DFT results

[GGA-PBE] In2 S1 Se1, two-dimensional structure: lattice parameter along the a axis = 3.988 Å, b-axis lattice constant = 20.70 Å, mean NN distance = 2.590 Å, vertical distance between the top and bottom atoms = 5.501 Å, d_min(Se–first shell) = 2.659 Å, d_max from Se to its first coordination shell = 2.676 Å
[GGA-PBEsol] In2PSb (space group P3m1): volume per atom = 29.6 Å³ per atom
[GGA-PBE] HfWO5 (space group Pmn21), at 10 GPa: lattice parameter along the a axis = 3.797 Å, b-axis lattice constant = 3.865 Å, unit-cell parameter c = 13.11 Å, ρ = 7.633 g/cc, mean NN distance = 1.885 Å, d_min(Hf–first shell) = 1.954 Å
[GGA-PBE] Mo1 O6 W1 (space group P4cc): calculated band gap = 0.78 eV
[HSE06@PBE] S2 Sn1 Zn1 (space group R3m), biaxial ε∥ = -1.2%, (0001) plane: calculated smallest direct gap = 1.808 eV
[SevenNet-0 (machine-learned potential)] Ba2ScTaO6 (space group P4/mmm): C44 = 83.47 GPa
[SevenNet-0 (machine-learned potential)] PdCo3Si8 (space group Cmmm): Voigt–Reuss–Hill shear modulus = 10.92 GPa, modulus of elasticity (Hill average) = 31.98 GPa
[GGA-PBEsol] Ga1 In1 O4 Zn1 (space group R3m), biaxial ε∥ = +1%, (0001) plane: elastic strain energy = 1.757 meV/atom, mean in-plane stress σ∥ (positive = tensile) = 2.540 GPa
[GGA-PBE] Co1 Ni3 Si4 Ti4 (space group Pm), biaxial ε∥ = -2%, (001) plane: volume per atom = 12.8 Å³ per atom
[GGA-PBE] Ce1 N1 O4 (space group Cmcm), -3% uniaxial strain parallel to [100]: lattice parameter along the a axis = 5.127 Å, b-axis lattice constant = 9.322 Å, unit-cell parameter c = 8.453 Å, ρ = 3.586 g/cc, mean NN distance = 1.566 Å, d_min(N–first shell) = 1.290 Å
[HSE] Hf2 O8 Ti1 Zr1 (space group P-42m), biaxial ε∥ = +1.5%, (001) plane: calculated smallest direct gap = 5.183 eV
[LDA] FeCo2Pd (space group P4/mmm) (remark: doubtful: it includes the strain energy of another functional's geometry): E_f = 0.07 eV atom⁻¹